Simulation summary

Q: What does r2SCAN ΔSCF on r2SCAN+rVV10 geometries give for an O atom (bonded to H and C; donating an H bond to O) of intact adsorbed hexafluoroacetylacetone (enol) on Ge(100)-p(2×2) (clean, buckled dimers) (surface coverage 0.78 nm⁻²) (remark: its lab check passed, but had no case like this)?
A: The O 1s core-level binding energy (CLBE, from the surface's pre-adsorption vacuum level, aligned to one measured peak) is 537.27 eV.

Task: estimate the r2SCAN result for an In atom (bonded to 6 O; 3.45 Å from the defect) at an O vacancy holding two H (charge 0; as two H on metals; the missing O was bonded to 1 In and 2 Ga; nearest metals Ga at 2.1 Å, In at 2.1 Å, Ga at 2.4 Å, Ga at 3.2 Å and In at 3.7 Å) in amorphous In-Ga-Zn-O (In:Ga:Zn = 3:2:1) (remark: such values missed their lab check, which had only other elements; a learned potential made the glass).
Answer: C_Q(¹¹⁵In) 300 MHz and quadrupole asymmetry parameter η 0.72

Q: What does optB88-vdW//rev-vdW-DF2 give for the reaction Rh(EtCp)(cod)* → Rh(cyclo[C(CHCH3)CHCHCHCH])(cod)* + H* on Rh(211) (cod: 1,5-cyclooctadiene) (remark: the same calculation in rev-vdW-DF2 missed its lab check; an adsorbate's ring lies on the surface, and has nearly left its metal)?
A: The ETS − EIS, with the adsorbed reactant as initial state is 0.58 eV.

Q: What does r2SCAN-D4/SMD//B3LYP-D4 give for the aqueous ScCl2(H2O)-NHSc(OH)2(H2O) + HCl reaction (Sc–N cleavage, ScN cluster model) (extra explicit H2O: 3, etchant: 1 mol/L, preassociated, pathway: metal binds incoming ligand first) (remark: this method missed its lab check; the change with temperature is unreliable; the metal has fewer neighbors than in many solids, so may react far more easily than its film; the metal may hold too few waters; ωB97M-V's barriers on metals are below measured ones; forms with a further bridge, which can be much lower, were left out)?
A: The base-10 logarithm of the per-bond Eyring rate in s⁻¹ at 80 °C and a pre-associated etchant concentration of 1 mol L⁻¹ is 4.8.

Q: What does r2SCAN give for C substituting for Si at the coincidence interface of Si-terminated CoSi2(111) with bcc Ta(110) (one solute atom per 1.22 nm², matched at 5:8 surface cells, rotated by 24.7°, Ta strained by 0.5% and -1.5%) (remark: not checked against measurements; an idealized interface, with no sites tried inside the Ta)?
A: The ΔE_seg for the lowest-energy segregation site, bulk CoSi2 substitutional reference (negative = attractive) is -2.09 eV.

Q: What does r2SCAN+rVV10 give for MgBr2 stacked parallel on SnSe2 at the halfway registry between AbC AbC and AbC BcA (atomic planes listed from the bottom, A/B/C for anions, layers strained to share one in-plane unit cell) (remark: not checked against measurements)?
A: The total energy referenced to the AbC AbC stacking order is 13.19 meV per unit cell, the van der Waals gap (distance between facing atomic planes) is 3.398 angstrom and the electrostatic potential step Δφ across the slab (vacuum above minus below) is 99.2 mV.

Q: What does r2SCAN give for monoclinic (P21/c) HfO2 with Sc on 6.25% of the cation sites and P on 6.25% of the cation sites (stress-free, one quasi-random Hf28Sc2P2O64 cell)?
A: The direction-averaged clamped-strain static permittivity is 17.3, the lowest principal static dielectric constant at constant strain is 14.5, the ε2^S (static, ε1^S ≤ ε2^S ≤ ε3^S, principal values) is 16.8 and the largest principal static relative permittivity ε^S is 20.7.

Q: What does r2SCAN give for one Cl atom captured by the N monovacancy in TiAlN2 (I41/amd) (Cl adjacent to 3 Al, 3 Ti, 2 N)?
A: The shortest chlorine-aluminum distance is 2.23 angstrom, the shortest chlorine-titanium distance is 2.30 angstrom, the shortest chlorine-nitrogen distance is 2.79 angstrom and the distance from Cl to the nearest ideal N lattice site (vacant) is 0.02 angstrom.

Q: What does r2SCAN give for substitutional P_Ti at the coincidence-site interface of C54-structure TiSi2(001) with WC-structured TaN(0001) terminated by Ta (1.38 nm² per solute atom, 7:19 coincidence of surface unit cells, 4.2° in-plane rotation, strain in TaN of -1.2% and -1.8%, a-axis shortest and c-axis longest) (remark: this method missed its lab check; an idealized interface, with no sites tried inside the TaN; the host has moments that may be an artifact; may depend strongly on the coverage; the conductor would break within itself first)?
A: The effect of solute on work of separation, per solute atom, Rice-Wang (positive = cohesion-enhancing, negative = embrittling), TiSi2-side fracture surface carrying the solute is -1.10 eV and the change in work of separation per unit area, solute on the TiSi2 fracture surface is -0.13 J/m^2.

Task: estimate the r2SCAN-D4/SMD//B3LYP-D4 result for the aqueous-phase reaction of H2O with GeH2(GeH3)-GeH3 (Ge cluster model) that breaks the Ge-Ge bond (2 additional explicit water molecules, pure water, direct pathway without an adduct, not the lowest path found) (remark: this method missed its lab check; rough, as a constrained structure stands in for a saddle; ωB97M-V's barriers for Ge and SiGe are far above those from measured etch rates).
Answer: Gibbs free energy barrier at 25 °C (largest rise from the reactants or any preceding minimum) 175.8 kJ/mol

Q: What does ωB97M-V//ωB97X-D3(BJ) give for the gas-phase abstraction W((CH3)3CN)2(N(CH3)2)2 + CH3 → W((CH3)3CN)2(CH3NCH2)(N(CH3)2) + CH4 (remark: this method missed its lab check on activation energies)?
A: The ΔH‡(298 K) relative to separated reactants on the doublet surface is 32.5 kJ/mol.

Task: estimate the r2SCAN result for an In atom (bonded to 6 O; to 5 O without the defect; 3.38 Å from the defect) at an O vacancy (charge 0; the missing O was bonded to 1 In and 3 Zn; nearest metals Zn at 1.3 Å, Zn at 1.5 Å, Zn at 2.1 Å, In at 2.6 Å and In at 3.4 Å) in amorphous In-Zn oxide (In:Zn = 1:5) (remark: such values missed their lab check, which had only other elements; a learned potential made the glass; includes a lasting rearrangement of the glass).
Answer: C_Q(¹¹⁵In) -111 MHz and quadrupole asymmetry parameter η 0.81

Q: What does LAK on r2SCAN geometries give for a Ga atom (bonded to 4 O; 3.57 Å from the defect) at interstitial H (charge -1; as H on metal; nearest metals Zn at 1.7 Å, Zn at 2.0 Å, In at 2.4 Å, In at 2.8 Å and Ga at 3.6 Å) in amorphous In-Ga-Zn-O (In:Ga:Zn = 2:3:1) (remark: such values missed their lab check; a learned potential made the glass; usually not the lowest form at this charge; includes a lasting rearrangement of the glass; the sign means little, as η is near 1)?
A: The NQCC C_Q for Ga-71 is -12.8 MHz.

Q: What does CCSD(T)//ωB97X-D3(BJ) give for the gas-phase dissociative ionization e⁻ + GeMe3(NCO) → GeMe2(NCO) + CH3⁺ + 2 e⁻ (remark: not checked against measurements)?
A: The Eth (thermochemical, 0 K) is 13.29 eV.

Q: What does r2SCAN+rVV10 with HSE06 band edges give for Sn on Mg's site in MgZnSe2 (P-4m2) (an ordered alloy)?
A: The ZPL energy for electron capture by the +2 charge state is 1.57 eV, the relaxation energy E_rel (electron capture, initial charge +2) is 0.54 eV, the mean energy of the phonons coupled to electron capture by a center of charge +2 is 24 meV, the lower bound on the electron–phonon coupling strength (Huang–Rhys S) for electron capture at defect charge +2 is 22.5, the classical barrier for nonradiative electron capture in the +2 charge state is 0.50 eV and the luminescence band width at 300 K for capture of an electron by the defect with charge +2 is 0.41 eV.

Q: What does r2SCAN+rVV10 give for the band of the bend of OH bonded to Ru and Si (one mode per cell) at the reacting site after the step O-Ru(C5H5)* + H2O → O-Ru(OH)* + CpH (earlier: RuCp2 binds at O-H and loses Cp as CpH) on α-cristobalite SiO2(101) with 4.9 single silanols per nm² (1.6 nm² cell) (remark: such values missed their lab check in r2SCAN+rVV10; the product may have lower forms)?
A: The band position (harmonic approximation) is 956 1/cm.

Task: estimate the ωB97M-V/C-PCM//B3LYP-D4 result for the Si(OH)3-H + H2SO5 reaction (Si–H oxidation, aqueous) (stepwise oxidation by 1 molar preassociated etchant with 3 added explicit waters) (remark: this method missed its lab check).
Answer: reactant-complex free energy at 25 °C, referenced to the free reactants 15.1 kJ/mol, Gibbs free energy of the first transition state (Si-O bond formation and 2 H transfers) relative to the separated reactants at 25 °C 49.4 kJ/mol, relative Gibbs energy of the intermediate adduct (25 °C, separated reactants taken as zero) 50.9 kJ/mol, free-energy barrier height of TS2 vs. free reactants (H–O made, Si–H and O–O broken, 2 H transferred), 25 °C 100.6 kJ/mol and G_rel of the product complex (25 °C, reference: infinitely separated reactants) -442.5 kJ/mol

Task: estimate the rev-vdW-DF2 result for a single Sb adatom on hydroxylated monoclinic HfO2(-111), with 2.3 terminal OH and 2.3 bridging OH per nm² (unreacted with the surface) (remark: the same calculation in r2SCAN+rVV10 missed its lab check).
Answer: energy gain on adsorption of an isolated atom, E(slab) + E(free atom) − E(adatom/slab) 0.94 eV

Q: What does PBEsol on r2SCAN geometries give for the point defect Fe_Zr in ZrN (Fm-3m) (Δμi ≤ 0 and vacancy E_f ≥ 0 as the only bounds on the rich limits, no limits from other compounds) (remark: not checked against measurements)?
A: The Fe impurity formation energy in the Zr-rich limit, referenced to bulk Fe is 3.67 eV and the Fe impurity formation energy in the N-rich limit, referenced to bulk Fe is 0.70 eV.

Q: What does PBEsol on HSE06 geometries give for the (Ti_Al + Li_Al) complex in wurtzite AlN (charge 0, spin 1/2, about Cs symmetry, nucleus: Al with 4 N at 1.87 to 1.90 Å, 1.89 Å from the atom with the most spin) (remark: the isotropic part lacks core polarization)?
A: The a_iso(²⁷Al) is -19.4 MHz and the b(²⁷Al) = (A∥ − A_iso)/2 is 0.90 MHz.

Q: What does r2SCAN+rVV10 give for the etch step *TaF4 + *F → TaF5(g) (the Ta is an adatom, and takes F from the terrace) on Ta(110) bearing 0.8 terrace F per nm² (periodic surface cell, 1.23 nm² in area) (remark: not checked against measurements; other bonds change too)?
A: The E_rxn to the isolated products is 3.65 eV, the reaction energy excluding product desorption is 0.39 eV, the energy to desorb the gaseous product is 3.26 eV and the product desorption energy, starting from its lowest-energy adsorption mode found is 2.49 eV.

Q: What does vdW-DF2 give for RuCp2 adsorbed on bare NiSi(010), in the setting Pnma, whose b is the shortest axis (adsorbed without dissociation, 0.89/nm²) (remark: partly dissociated, with a bond stretched by over 18%; the thin slab distorts; the surface is metastable, as it has a lower form)?
A: The minimum Ru-Si distance between adsorbate Ru and surface Si is 2.39 angstrom.

Task: estimate the HSE06 on r2SCAN geometries result for the F-43m InSb host with selenium incorporated at 6.25% of the antimony lattice positions (9.0×10²⁰ cm⁻³) (ordered doping with neutral centers, lattice parameters constrained to undoped r2SCAN+rVV10 values, excluding spin-orbit coupling) (remark: not checked against measurements; the Fermi level is uncertain; the sampled k-points may miss some valleys).
Answer: εF − εc 1.198 eV

Task: estimate the HSE06 on r2SCAN geometries result for an O atom (bonded to 4 In at 2.14 to 2.29 Å) in amorphous In-Ga-Zn-O (In:Ga:Zn = 10:1:1) (defect-free quenched configuration #5) (remark: such values missed their lab check; a learned potential made the glass; the sign means little, as η is near 1).
Answer: nuclear quadrupole coupling constant C_Q of ¹⁷O 0.99 MHz